First-principles data

Within r²SCAN, an O atom (bonded to 2 Ga and 1 Zn; 3.34 Å from the defect) at interstitial H (charge -1; as a hydroxyl; nearest metals Ga at 2.4 Å, Ga at 2.6 Å, Zn at 2.6 Å, Ga at 2.7 Å and Zn at 2.9 Å) in amorphous Ga-Zn oxide (Ga:Zn = 5:1) (remark: not checked against measurements; a learned potential made the glass; metals trap two of the electrons; includes a lasting rearrangement of the glass; without the cell's charged background, about 0.2 eV higher per unit of positive charge; with the core hole its sign may differ) is found to have an initial-state O 1s binding-energy shift (relative to its element's mean in the defect-free film) of 0.22 eV and an initial-state O 1s binding-energy shift (relative to the same atom without the defect) of 0.19 eV.
Within r²SCAN, an O atom (bonded to 2 In, 1 Ga and 1 Zn; 3.02 Å from the defect) at interstitial H (charge -1; as a hydroxyl; nearest metals Zn at 2.5 Å, Zn at 2.5 Å, In at 2.7 Å, Ga at 2.7 Å and Zn at 3.2 Å) in amorphous In-Ga-Zn-O (In:Ga:Zn = 2:1:3) (remark: not checked against measurements; a learned potential made the glass; it may ionize in a larger cell; metals trap two of the electrons, and in HSE06 such forms are almost never as stable as charge +1; without the cell's charged background, about 0.2 eV higher per unit of positive charge; with the core hole its sign may differ) is found to have an initial-state O 1s binding-energy shift (relative to its element's mean in the defect-free film) of 0.01 eV and an initial-state O 1s binding-energy shift (relative to the same atom without the defect) of -0.35 eV.
Within r²SCAN, an O atom (bonded to 2 In and 1 Ga; 2.56 Å from the defect) at an O vacancy (charge +2; the missing O was bonded to 4 In; nearest metals In at 2.3 Å, In at 2.4 Å, In at 2.5 Å, In at 2.6 Å and Ga at 3.5 Å) in amorphous In-Ga-Zn oxide (In:Ga:Zn = 3:1:2) (remark: not checked against measurements; a learned potential made the glass; without the cell's charged background, about 0.2 eV higher per unit of positive charge; with the core hole its sign may differ) is found to have an initial-state O 1s binding-energy shift (relative to its element's mean in the defect-free film) of 0.66 eV and an initial-state O 1s binding-energy shift (relative to the same atom without the defect) of 0.61 eV.
An O atom (bonded to 2 In and 1 Ga; 3.09 Å from the defect) at an O vacancy holding one H (charge -1; as H on metal; the missing O was bonded to 1 In, 1 Ga and 1 Zn; nearest metals Ga at 1.8 Å, Zn at 2.5 Å, In at 2.6 Å, Zn at 3.0 Å and In at 3.5 Å) in amorphous In-Ga-Zn-O (In:Ga:Zn = 4:2:3) was studied in r²SCAN (remark: not checked against measurements; a learned potential made the glass; it may ionize in a larger cell; metals trap two of the electrons, and in HSE06 such forms are almost never as stable as charge +1; without the cell's charged background, about 0.2 eV higher per unit of positive charge; with the core hole its sign may differ), where its initial-state O 1s binding-energy shift (relative to its element's mean in the defect-free film) equals 0.10 eV and its initial-state O 1s binding-energy shift (relative to the same atom without the defect) equals -0.08 eV.
An O atom (bonded to 1 In and 3 Zn; 2.73 Å from the defect) at an O vacancy with one H 4.2 Å away (charge -1; as H on metal; the missing O was bonded to 1 Ga and 3 Zn; the metals nearest to the vacant site are Zn at 1.4 Å, Zn at 1.4 Å, Zn at 1.6 Å, Zn at 3.4 Å and Zn at 3.4 Å) in amorphous In-Ga-Zn-O (In:Ga:Zn = 1:3:6) was studied in r²SCAN (remark: not checked against measurements; a learned potential made the glass; metals trap two of the electrons, and in HSE06 such forms are almost never as stable as charge +1; without the cell's charged background, about 0.2 eV higher per unit of positive charge; with the core hole its sign may differ), where its initial-state O 1s binding-energy shift (relative to its element's mean in the defect-free film) equals -0.16 eV and its initial-state O 1s binding-energy shift (relative to the same atom without the defect) equals 0.10 eV.
An O atom (bonded to 3 Ga and 1 Zn; 3.00 Å from the defect) at an O vacancy holding one H (charge +1; as H on metal; the missing O was bonded to 1 In and 2 Ga; nearest metals Ga at 1.8 Å, In at 2.3 Å, Zn at 2.8 Å, Zn at 2.8 Å and Zn at 3.1 Å) in amorphous In-Ga-Zn-O (In:Ga:Zn = 1:2:1) was studied in r²SCAN (remark: not checked against measurements; a learned potential made the glass; without the cell's charged background, about 0.2 eV higher per unit of positive charge; with the core hole its sign may differ), where its initial-state O 1s binding-energy shift (relative to its element's mean in the defect-free film) equals 0.05 eV and its initial-state O 1s binding-energy shift (relative to the same atom without the defect) equals -0.19 eV.
An O atom (neighbours Zn at 1.92 Å (which has 4 O), Zn at 2.00 Å (4 O), In at 2.09 Å (5 O), Zn at 2.50 Å (4 O); 3.13 Å from the defect) at interstitial H (charge -1; as H on metal; nearest metals Zn at 1.6 Å, Ga at 2.9 Å, In at 3.0 Å, Zn at 3.0 Å and In at 3.5 Å) in amorphous In-Ga-Zn-O (In:Ga:Zn = 2:1:2) was studied in r²SCAN (remark: not checked against measurements; a learned potential made the glass; usually not the lowest form at this charge; without the cell's charged background, about 0.2 eV higher per unit of positive charge; with the core hole its sign may differ), where its initial-state O 1s binding-energy shift (relative to its element's mean in the defect-free film) equals -0.08 eV and its initial-state O 1s binding-energy shift (relative to the same atom without the defect) equals -0.56 eV.
An O atom (bonded to 1 In, 1 Ga and 1 Zn; 3.22 Å from the defect) at an O vacancy with one H 2.1 Å away (charge -1; as H on metal; the missing O was bonded to 1 Ga and 3 Zn; the metals nearest to the vacant site are Ga at 1.7 Å, Zn at 1.8 Å, Zn at 2.0 Å, Zn at 2.6 Å and Zn at 2.7 Å) in melt-quenched amorphous InGaZnO4 (quench rate 270 K/ps) was studied in r²SCAN (remark: not checked against measurements; a learned potential made the glass; it may ionize in a larger cell; metals trap two of the electrons, and in HSE06 such forms are almost never as stable as charge +1; includes a lasting rearrangement of the glass; without the cell's charged background, about 0.2 eV higher per unit of positive charge; with the core hole its sign may differ), where its initial-state O 1s binding-energy shift (relative to its element's mean in the defect-free film) equals 0.06 eV and its initial-state O 1s binding-energy shift (relative to the same atom without the defect) equals 0.12 eV.
Within r²SCAN, an O atom (bonded to 2 In and 2 Zn; 3.97 Å from the defect) at interstitial H (charge -1; as a hydroxyl; nearest metals In at 2.6 Å, Zn at 2.6 Å, In at 2.6 Å, In at 2.9 Å and Zn at 2.9 Å) in amorphous In-Zn oxide (In:Zn = 1:1) (remark: not checked against measurements; a learned potential made the glass; metals trap two of the electrons, and in HSE06 such forms are almost never as stable as charge +1; includes a lasting rearrangement of the glass; without the cell's charged background, about 0.2 eV higher per unit of positive charge; with the core hole its sign may differ) is found to have an initial-state O 1s binding-energy shift (relative to its element's mean in the defect-free film) of 0.22 eV and an initial-state O 1s binding-energy shift (relative to the same atom without the defect) of 0.05 eV.
An O atom (bonded to 4 In; 2.94 Å from the defect) at an O vacancy holding two H (charge +2; as one H on metal and a hydroxyl; the missing O was bonded to 3 In and 1 Ga; nearest metals Ga at 1.8 Å, In at 2.2 Å, In at 2.5 Å, In at 2.8 Å and In at 3.6 Å) in amorphous In-Ga-Zn oxide (In:Ga:Zn = 10:1:1) was studied in r²SCAN (remark: not checked against measurements; a learned potential made the glass; includes a lasting rearrangement of the glass; without the cell's charged background, about 0.2 eV higher per unit of positive charge; with the core hole its sign may differ), where its initial-state O 1s binding-energy shift (relative to its element's mean in the defect-free film) equals 0.29 eV and its initial-state O 1s binding-energy shift (relative to the same atom without the defect) equals 0.19 eV.
Within r²SCAN, an O atom (bonded to 2 In and 1 Ga; 3.00 Å from the defect) at an O vacancy (charge +2; the missing O was bonded to 3 In and 1 Ga; nearest metals In at 2.3 Å, In at 2.4 Å, Ga at 2.4 Å, In at 2.5 Å and Ga at 3.7 Å) in amorphous In-Ga-Zn-O (In:Ga:Zn = 3:2:1) (remark: not checked against measurements; a learned potential made the glass; without the cell's charged background, about 0.2 eV higher per unit of positive charge; with the core hole its sign may differ) is found to have an initial-state O 1s binding-energy shift (relative to its element's mean in the defect-free film) of -0.17 eV and an initial-state O 1s binding-energy shift (relative to the same atom without the defect) of 0.14 eV.
An O atom (bonded to 3 In and 1 Ga; to 2 In and 1 Ga without the defect; 2.52 Å from the defect) at interstitial H (charge -1; as H on metal; nearest metals In at 1.9 Å, In at 2.0 Å, Ga at 2.7 Å, In at 3.2 Å and In at 3.2 Å) in amorphous In-Ga mixed oxide with a molar In-to-Ga ratio of 3:1 was studied in r²SCAN (remark: not checked against measurements; a learned potential made the glass; usually not the lowest form at this charge; includes a lasting rearrangement of the glass; without the cell's charged background, about 0.2 eV higher per unit of positive charge; with the core hole its sign may differ), where its initial-state O 1s binding-energy shift (relative to its element's mean in the defect-free film) equals 0.28 eV and its initial-state O 1s binding-energy shift (relative to the same atom without the defect) equals 0.25 eV.
Within r²SCAN, an O atom (bonded to 1 Ga and 3 Zn; 3.99 Å from the defect) at an O vacancy with one H 2.6 Å away (charge -1; as H on metal; the missing O was bonded to 4 Zn; the metals nearest to the vacant site are Zn at 1.5 Å, Zn at 1.6 Å, Zn at 1.8 Å, Zn at 2.1 Å and Zn at 3.5 Å) in amorphous Ga-Zn mixed oxide with a molar Ga-to-Zn ratio of 1:2 (remark: not checked against measurements; a learned potential made the glass; metals trap two of the electrons, and in HSE06 such forms are almost never as stable as charge +1; without the cell's charged background, about 0.2 eV higher per unit of positive charge; with the core hole its sign may differ) is found to have an initial-state O 1s binding-energy shift (relative to its element's mean in the defect-free film) of -0.40 eV and an initial-state O 1s binding-energy shift (relative to the same atom without the defect) of 0.13 eV.
An O atom (bonded to 2 Ga and 2 Zn; 3.20 Å from the defect) at an O vacancy holding two H (charge +2; as one H on metal and a hydroxyl; the missing O was bonded to 2 Ga and 1 Zn; nearest metals Ga at 1.7 Å, Ga at 1.9 Å, Zn at 2.3 Å, Zn at 2.7 Å and Ga at 3.4 Å) in amorphous Ga-Zn oxide (Ga:Zn = 1:1) was studied in r²SCAN (remark: not checked against measurements; a learned potential made the glass; without the cell's charged background, about 0.2 eV higher per unit of positive charge; with the core hole its sign may differ), where its initial-state O 1s binding-energy shift (relative to its element's mean in the defect-free film) equals 0.77 eV and its initial-state O 1s binding-energy shift (relative to the same atom without the defect) equals 0.14 eV.
Within r²SCAN, an O atom (bonded to 1 Ga and 2 Zn; 3.82 Å from the defect) at an O vacancy (charge 0; the missing O was bonded to 3 Ga; nearest metals Ga at 1.6 Å, Ga at 1.7 Å, Zn at 3.4 Å, Zn at 3.4 Å and Ga at 3.5 Å) in amorphous Ga-Zn mixed oxide with a molar Ga-to-Zn ratio of 2:1 (remark: not checked against measurements; a learned potential made the glass; includes a lasting rearrangement of the glass; with the core hole its sign may differ) is found to have an initial-state O 1s binding-energy shift (relative to its element's mean in the defect-free film) of -0.80 eV and an initial-state O 1s binding-energy shift (relative to the same atom without the defect) of -0.04 eV.
Within r²SCAN, an O atom (bonded to 2 In and 1 Ga; 3.56 Å from the defect) at interstitial H (charge -1; as H on metal; nearest metals Zn at 1.7 Å, Ga at 2.0 Å, In at 2.2 Å, In at 2.3 Å and Zn at 2.9 Å) in amorphous In-Ga-Zn-O (In:Ga:Zn = 2:3:1) (remark: not checked against measurements; a learned potential made the glass; usually not the lowest form at this charge; without the cell's charged background, about 0.2 eV higher per unit of positive charge; with the core hole its sign may differ) is found to have an initial-state O 1s binding-energy shift (relative to its element's mean in the defect-free film) of -0.12 eV and an initial-state O 1s binding-energy shift (relative to the same atom without the defect) of -0.09 eV.
An O atom (bonded to 4 Zn; 2.65 Å from the defect) at an O vacancy (charge +2; the missing O was bonded to 5 Zn; nearest metals Zn at 2.3 Å, Zn at 2.3 Å, Zn at 2.4 Å, Zn at 2.6 Å and Zn at 2.7 Å) in amorphous Ga-Zn mixed oxide with a molar Ga-to-Zn ratio of 1:5 was studied in r²SCAN (remark: not checked against measurements; a learned potential made the glass; includes a lasting rearrangement of the glass; without the cell's charged background, about 0.2 eV higher per unit of positive charge; with the core hole its sign may differ), where its initial-state O 1s binding-energy shift (relative to its element's mean in the defect-free film) equals 0.41 eV and its initial-state O 1s binding-energy shift (relative to the same atom without the defect) equals 0.54 eV.
An O atom (bonded to 4 Zn; 2.68 Å from the defect) at interstitial H (charge +1; as a hydroxyl; nearest metals Zn at 2.4 Å, Zn at 2.4 Å, Zn at 2.5 Å, Zn at 2.8 Å and Zn at 2.8 Å) in amorphous In-Zn mixed oxide with a molar In-to-Zn ratio of 1:5 was studied in r²SCAN (remark: not checked against measurements; a learned potential made the glass; without the cell's charged background, about 0.2 eV higher per unit of positive charge; with the core hole its sign may differ), where its initial-state O 1s binding-energy shift (relative to its element's mean in the defect-free film) equals -0.19 eV and its initial-state O 1s binding-energy shift (relative to the same atom without the defect) equals -0.16 eV.
An O atom (bonded to 1 In and 2 Ga; 3.06 Å from the defect) at interstitial H (charge +1; as a hydroxyl; nearest metals Ga at 2.3 Å, Ga at 2.5 Å, Ga at 2.6 Å, Ga at 2.7 Å and Ga at 2.9 Å) in amorphous In-Ga mixed oxide with a molar In-to-Ga ratio of 1:5 was studied in r²SCAN (remark: not checked against measurements; a learned potential made the glass; without the cell's charged background, about 0.2 eV higher per unit of positive charge; with the core hole its sign may differ), where its initial-state O 1s binding-energy shift (relative to its element's mean in the defect-free film) equals 0.09 eV and its initial-state O 1s binding-energy shift (relative to the same atom without the defect) equals 0.08 eV.
Within r²SCAN, an O atom (bonded to 3 In and 1 Zn; 2.68 Å from the defect) at an O vacancy holding one H (charge -1; as H on metal; the missing O was bonded to 2 In, 1 Ga and 1 Zn; nearest metals Ga at 1.8 Å, In at 2.1 Å, In at 2.2 Å, Zn at 2.2 Å and In at 3.5 Å) in amorphous In-Ga-Zn oxide (In:Ga:Zn = 5:1:3) (remark: not checked against measurements; a learned potential made the glass; it may ionize in a larger cell; metals trap two of the electrons, and in HSE06 such forms are almost never as stable as charge +1; without the cell's charged background, about 0.2 eV higher per unit of positive charge; with the core hole its sign may differ) is found to have an initial-state O 1s binding-energy shift (relative to its element's mean in the defect-free film) of -0.29 eV and an initial-state O 1s binding-energy shift (relative to the same atom without the defect) of -0.14 eV.
An O atom (bonded to 3 In; 1.80 Å from the defect) at interstitial H (charge +1; as a hydroxyl; nearest metals In at 2.5 Å, In at 2.5 Å, In at 2.8 Å, In at 3.0 Å and In at 3.1 Å) in amorphous In-Ga oxide (In:Ga = 2:1) was studied in r²SCAN (remark: not checked against measurements; a learned potential made the glass; without the cell's charged background, about 0.2 eV higher per unit of positive charge; with the core hole its sign may differ), where its initial-state O 1s binding-energy shift (relative to its element's mean in the defect-free film) equals 0.01 eV and its initial-state O 1s binding-energy shift (relative to the same atom without the defect) equals 0.35 eV.
Within r²SCAN, an O atom (neighbours Ga at 1.89 Å (which has 4 O), In at 2.17 Å (6 O), In at 2.20 Å (6 O), In at 2.29 Å (5 O)) in amorphous In-Ga-Zn-O (In:Ga:Zn = 3:1:1) (pristine, quenched model 6) (remark: not checked against measurements; a learned potential made the glass) is found to have an initial-state O 1s binding-energy shift (relative to its element's mean in the defect-free film) of -0.05 eV.
An O atom (bonded to 4 In; 3.57 Å from the defect) at interstitial H (charge +1; as a hydroxyl; nearest metals In at 2.6 Å, In at 2.8 Å, In at 2.9 Å, In at 2.9 Å and In at 3.1 Å) in amorphous In-Zn mixed oxide with a molar In-to-Zn ratio of 5:1 was studied in r²SCAN (remark: not checked against measurements; a learned potential made the glass; without the cell's charged background, about 0.2 eV higher per unit of positive charge; with the core hole its sign may differ), where its initial-state O 1s binding-energy shift (relative to its element's mean in the defect-free film) equals 0.18 eV and its initial-state O 1s binding-energy shift (relative to the same atom without the defect) equals 0.04 eV.
An O atom (bonded to 4 In; 3.16 Å from the defect) at interstitial H (charge -1; as a hydroxyl; nearest metals Zn at 2.4 Å, Zn at 2.6 Å, In at 2.7 Å, In at 2.8 Å and In at 2.8 Å) in amorphous In-Zn mixed oxide with a molar In-to-Zn ratio of 2:1 was studied in r²SCAN (remark: not checked against measurements; a learned potential made the glass; it may ionize in a larger cell; metals trap two of the electrons, and in HSE06 such forms are almost never as stable as charge +1; without the cell's charged background, about 0.2 eV higher per unit of positive charge; with the core hole its sign may differ), where its initial-state O 1s binding-energy shift (relative to its element's mean in the defect-free film) equals 0.60 eV and its initial-state O 1s binding-energy shift (relative to the same atom without the defect) equals 0.03 eV.